Computed values

compound & symmetry & case & theory & remark & V/N [Å³ per atom] \\
\hline
BiZnCaSb & I4/mmm & -1% biaxial strain in the (100) plane & PBEsol & - & 25.3 \\
Mo$_{2}$HfS$_{8}$ & P$\bar{3}$m1 & - & HSE06+D3 & - & 26.2 \\
Zn$_{2}$MoTi$_{2}$Zr & Cmmm & -1.5% uniaxial strain along [001] & HSE06 & - & 16.6 \\
GeH2Cl2 & C2/m & - & LDA & doubtful: it relaxed to a cell whose proportions differ from the given one's by over 8% & 18.7 \\